crystal; symmetry; case; method; remark; result
LaMn2AlGaC; P4mm; -; SevenNet-0 (machine-learned potential); -; lowest Γ-point phonon frequency excluding acoustic modes (imaginary reported as negative) 93.63 cm^-1
CuHg2GaSe4; I-42m, tetragonal; -; GGA-PBEsol; -; lowest Γ-point phonon frequency excluding acoustic modes (imaginary reported as negative) 34.17 cm^-1
ZrPtS2Se2; P3m1, trigonal; at the lattice parameters of TiPtS2Se2; rVV10; -; lowest Γ-point phonon frequency excluding acoustic modes (imaginary reported as negative) 35.53 cm^-1
thorium nitride bromide (ThNBr); P4/nmm, tetragonal; (001) biaxial strain, ε = -0.5%; GGA-PBEsol; doubtful: it relaxed to a cell whose proportions differ from the given one's by over 8%; lowest Γ-point phonon frequency excluding acoustic modes (imaginary reported as negative) 79.75 cm^-1
MgZnSn2O6; R3; -; HSE06 hybrid DFT; -; lowest Γ-point phonon frequency excluding acoustic modes (imaginary reported as negative) 126.5 cm^-1
vanadium disilicide (VSi2); Fddd, orthorhombic; -; r2SCAN meta-GGA; -; lowest Γ-point phonon frequency excluding acoustic modes (imaginary reported as negative) 208.0 cm^-1
K2Sr2AsP; P-4m2; on the lattice of K2Ba2AsP; r2SCAN meta-GGA; -; "lowest Γ-point phonon frequency excluding acoustic modes (imaginary reported as negative) 53.54 cm^-1; average ε∞ 5.280; directionally averaged long-wavelength refractive index 2.298"
1T-niobium(IV) telluride; -; -1% strain applied along the [1-100] axis; HSE06+D3(BJ); -; lowest Γ-point phonon frequency excluding acoustic modes (imaginary reported as negative) 122.1 cm^-1